First-principles data

According to r2SCAN, monoclinic KCr3S5 (space group #12) (at a temperature of 600 K) has a median speed of heat-carrying phonons along the lowest-κ direction of 1.6 km/s and a median phonon scattering time for heat-carrying modes in the direction of poorest heat conduction of 8.3 ps.
According to r2SCAN+U, orthorhombic SrCr2O4 (space group #59) has a one-dimensional rms displacement of Sr atoms at 0 K of 0.039 Å, a one-dimensional rms displacement of Cr atoms at 0 K of 0.036 Å and a one-dimensional rms displacement of O atoms at 0 K of 0.051 Å.